Calculated properties

According to HSE, KSb4F13 (space group I4/m, no. 87) has a calculated band gap of 6.05 eV. According to HSE, Sc2Br3Cl3 (space group P31m) has a calculated band gap of 4.40 eV. According to DD-r2SCANH with spin-orbit coupling, LaSnI5 (space group Cmcm, no. 63) has a calculated band gap of 1.60 eV. According to GGA-PBEsol, Ni7P4 (space group P-43m, no. 215) has a calculated band gap of 0.00 eV. According to HSE, PbUO2F6 (space group R-3) has a calculated band gap of 3.88 eV. At the HSE06+D3 level, niobium dioxide chloride (NbO2Cl) (space group P2_1/m, no. 11) shows a calculated band gap of 3.97 eV. At the HSE level, LiBiS2 (space group R-3m) shows a calculated band gap of 1.99 eV. According to r2SCANh, K2HgCdSb2 (space group P-4m2, no. 115) has a calculated band gap of 0.00 eV. According to HSE, Cd2(SO4)S (space group I-42d, no. 122) has a calculated band gap of 4.13 eV. At the HSE level, indium sulfide (In2S3) (space group Cm, no. 8) shows a calculated band gap of 1.87 eV. Measurements on In2S3 (β, I41/amd) find a band gap of 2.1 eV (indirect). At the rev-vdW-DF2 level, IBr3Cl2 (space group C2/c, no. 15) (ISPIN = 1) shows a calculated band gap of 1.15 eV. At the r²SCAN level, Tb3InN (space group Pm-3m, no. 221) (remark: 4f levels left out) shows a calculated band gap of 0.00 eV. At the an optimally tuned hybrid with spin-orbit coupling level, Mg2RuH6 (space group R-3) shows a calculated band gap of 4.75 eV. According to HSE, Ca2(NO3)(OH)3 (space group P-62m, no. 189) has a calculated band gap of 4.72 eV. At the r²SCAN level, LaNi2Rh2Sn (space group Cmmm) shows a calculated band gap of 0.00 eV. According to HSE, Na2AgAuF4 (space group P2/m, no. 10) has a calculated band gap of 3.12 eV. According to HSE, TlAgI2 (space group I4/mcm, no. 140) has a calculated band gap of 2.02 eV. According to HSE, Tl3OBr (space group Pmma) has a calculated band gap of 1.04 eV. According to HSE, RbCrSe2 (space group R-3m, no. 166) has a calculated band gap of 1.65 eV. According to r2SCAN+D4, MoP2Se2 (space group P3m1, no. 156) has a calculated band gap of 0.75 eV. At the r²SCAN level, silver tricyanomethanide (AgC4N3) (space group Cmcm, no. 63) shows a calculated band gap of 4.01 eV. According to HSE, scandium bromide (ScBr3) (space group P6_3/mcm, no. 193) has a calculated band gap of 3.07 eV. In the lab, ScBr3 (R-3) shows an optical gap of 3.5 eV (p to d band edge, approximate, optical absorption). According to r²SCAN, Zn2W3O8 (space group P63mc) has a calculated band gap of 2.10 eV. At the HSE level, Ge5Te4S (space group R3m, no. 160) shows a calculated band gap of 0.61 eV.